DFT results

beta-Sn3N4 (P63/m) was studied in DFT-PBE, where its bulk modulus equals 107 GPa. In experiments on Sn3N4 (γ, spinel, Fd-3m), the bulk modulus is 149 GPa (equation of state). Within MACE-MPA-0 (machine-learned potential), CsCl-type LaHg is found to have a bulk modulus of 48 GPa. Within SevenNet-0 (machine-learned potential), trigonal HfSi3C4 (P3m1, trigonal) (remark: doubtful: the cell is unstable against strain in DFT) is found to have a bulk modulus of 206 GPa. tetragonal ordered Mg0.5Zn0.5O (P-4m2, tetragonal) was studied in DFT-PBE, where its bulk modulus equals 121 GPa. LaZn2B (P6222) was studied in SevenNet-l3i5 (machine-learned potential), where its bulk modulus equals 67 GPa. rhombohedral TaNbMoP3 (R3, rhombohedral) was studied in SevenNet-0 (machine-learned potential), where its bulk modulus equals 186 GPa. Within DFT-PBE, trigonal In3PAs2 (P3m1, trigonal) is found to have a bulk modulus of 52 GPa. Within DFT-PBEsol, inverse perovskite Ba3PbO is found to have a bulk modulus of 40 GPa.